First-principles data

compound & case & method & remark & ⁶⁷Zn NMR quadrupolar coupling parameter C_Q [MHz] & η$_Q$ \\
\hline
low-density a-InGaZnO$_4$ model with ρ = 5.53 g·cm⁻³ & Zn atom (bonded to 4 O; 3.13 Å from the defect) at an O vacancy (charge +2; the missing O was bonded to 2 In and 2 Zn; nearest metals In at 2.0 Å, Zn at 2.5 Å, In at 2.6 Å, Zn at 3.1 Å and Zn at 3.3 Å) & r2SCAN & such values missed their lab check; a learned potential made the glass; includes a lasting rearrangement of the glass; the sign means little, as η is near 1 & -18.2 & 0.93 \\